Computed values

We ran r²SCAN+SOC on the La_Th defect in B4 Th1 Ti1 [Cmmm] (1 in 4) (remark: doubtful: it includes the strain energy of another functional's geometry) and found that its ΔE_sub is 0.91 eV.
When the Hg_In defect (site 1 of 2) in Ga2 In2 Se3 Te1 [P3m1] (1 in 8) is calculated with PET-OMat-S (machine-learned potential) (remark: doubtful: it includes the strain energy of another functional's geometry), the ΔE_sub is 1.07 eV.